First-principles data

r2SCAN on HSE06 geometries predicts that a Cr substitutional on Si (Cr_Si) in 4H-SiC (4H polytype, charge -2, spin 2, on the quasi-cubic site of Si, about C3v symmetry, nucleus: C with 4 Si at 1.86 to 1.90 Å, 4.78 Å from the atom with the most spin, mean of 6 alike) has a net spin on the atom (in its Voronoi cell) of 0.012 electrons. DD-PBE0 on HSE06 geometries predicts that a B–S defect pair (B_Si–S_Si) in Si (charge 0, spin 1/2, about C3v symmetry, nucleus: Si with 4 Si at 2.36 Å, 9.33 Å from the atom with the most spin, mean of 3 alike) (remark: probably depends on the cell's size) has a net spin on the atom (in its Voronoi cell) of 0.004 electrons.